compound; space group; system; theory; result; measured
YIrGa; Pnma; no spin; DFT (r2SCAN); "ρ 10.24 g/cm^3; crystal binding energy relative to isolated atoms 5.63 eV per atom; DOS at EF 0.67 per eV per atom"; -
Hf4GaP; P4/mcc, no. 124; -; DFT (r2SCAN); "ρ 12.16 g/cm^3; energy relative to the most stable decomposition products 30 meV per atom; crystal binding energy relative to isolated atoms 6.07 eV per atom; DOS at EF 0.36 per eV per atom"; -
Fe2F7; Imma, no. 74; -; PBE+U; ρ 2.84 g/cm^3; -
V5P3N; P63/mcm; no spin; DFT (r2SCAN); "ρ 5.87 g/cm^3; crystal binding energy relative to isolated atoms 5.18 eV per atom; DOS at EF 0.88 per eV per atom"; -
Mg2In2Te5; P1, no. 1; -; DFT (PBE); "ρ 4.64 g/cm^3; energy relative to the most stable decomposition products 16 meV per atom; crystal binding energy relative to isolated atoms 2.75 eV per atom"; -
Pb2HgCrO6; Cmc2_1, no. 36; -; DFT (r2SCAN); "ρ 7.50 g/cm^3; energy relative to the most stable decomposition products 78 meV per atom; crystal binding energy relative to isolated atoms 4.01 eV per atom"; -
Hf2OsPtSb2; I-42d, no. 122; -; rev-vdW-DF2; "ρ 12.90 g/cm^3; energy relative to the most stable decomposition products -48 meV per atom"; -
sudovikovite (PtSe2); -; -; r2SCAN+D4; "ρ 9.06 g/cm^3; energy relative to the most stable decomposition products -108 meV per atom; DOS at EF 0.03 per eV per atom"; density 9.53 g/cm³
CrZrF6; I4/mmm, no. 139; -; DFT (r2SCAN); "ρ 3.07 g/cm^3; energy relative to the most stable decomposition products 55 meV per atom; crystal binding energy relative to isolated atoms 5.31 eV per atom"; -
Rb2HgSe2; Ibam, no. 72; -; r2SCAN+rVV10; "ρ 5.05 g/cm^3; crystal binding energy relative to isolated atoms 2.56 eV per atom"; -
KLaCd2S4; R-3m, no. 166; -; r2SCAN+rVV10; "ρ 4.09 g/cm^3; energy relative to the most stable decomposition products 42 meV per atom; crystal binding energy relative to isolated atoms 3.97 eV per atom"; -
Th5Mn2Fe4Si6; I4mm, no. 107; -; DFT (r2SCAN); "ρ 8.65 g/cm^3; energy relative to the most stable decomposition products -2 meV per atom; crystal binding energy relative to isolated atoms 5.41 eV per atom; DOS at EF 0.34 per eV per atom"; -
CrNbF6; I4/mmm; -; DFT (PBE); "ρ 3.02 g/cm^3; energy relative to the most stable decomposition products 76 meV per atom; crystal binding energy relative to isolated atoms 4.96 eV per atom"; -
SrMnGe; P4/nmm; -; DFT (PBE); "ρ 5.00 g/cm^3; energy relative to the most stable decomposition products 79 meV per atom; crystal binding energy relative to isolated atoms 3.42 eV per atom; DOS at EF 0.10 per eV per atom"; -
BaLaCuGaO5; Cc, no. 9; -; DFT (r2SCAN); "ρ 6.25 g/cm^3; energy relative to the most stable decomposition products 3 meV per atom; crystal binding energy relative to isolated atoms 5.48 eV per atom"; -
CaWO4; I4_1/amd, no. 141; -; DFT (r2SCAN); "ρ 5.30 g/cm^3; energy relative to the most stable decomposition products 55 meV per atom; crystal binding energy relative to isolated atoms 6.39 eV per atom"; CaWO4 (scheelite, I41/a): density 6.06 g/cm³ (298 K)
Pb2Fe2O5; P4mm, no. 99; -; r2SCAN+U; "ρ 7.83 g/cm^3; energy relative to the most stable decomposition products 103 meV per atom"; Pb2Fe2O5 (tetragonal): density 8180 kg/m³
CuSe3Br; Pmna, no. 53; -; DFT (PBE); "ρ 4.51 g/cm^3; energy relative to the most stable decomposition products 25 meV per atom; crystal binding energy relative to isolated atoms 2.70 eV per atom"; -
KCoF4; C2/m, no. 12; -; r2SCAN+U; ρ 3.13 g/cm^3; -
Ta9Re2Ni2C7; I4/mmm, no. 139; -; DFT (r2SCAN); "ρ 15.07 g/cm^3; energy relative to the most stable decomposition products 17 meV per atom; crystal binding energy relative to isolated atoms 8.05 eV per atom; DOS at EF 0.23 per eV per atom"; -
LiBO2; Pna2_1, no. 33; -; DFT (r2SCAN); "ρ 2.88 g/cm^3; crystal binding energy relative to isolated atoms 5.93 eV per atom"; LiBO2 (P21/c): density 2.18 g/cm³
KAlSi3O8; P3, no. 143; -; DFT (r2SCAN); "ρ 2.44 g/cm^3; energy relative to the most stable decomposition products 25 meV per atom; crystal binding energy relative to isolated atoms 6.19 eV per atom"; "KAlSi3O8 (microcline, P-1): cohesive energy 5.8108 eV per atom (298 K, thermochemical); KAlSi3O8 (potassium feldspar): density 2.5 g/cm³"
Tl3CdSbO5; P-1, no. 2; -; r2SCAN+rVV10; "ρ 8.72 g/cm^3; crystal binding energy relative to isolated atoms 3.72 eV per atom"; -
Pt2NiGe; Fmmm, no. 69; -; DFT (r2SCAN); "ρ 15.60 g/cm^3; energy relative to the most stable decomposition products 16 meV per atom; crystal binding energy relative to isolated atoms 5.29 eV per atom; DOS at EF 0.25 per eV per atom"; -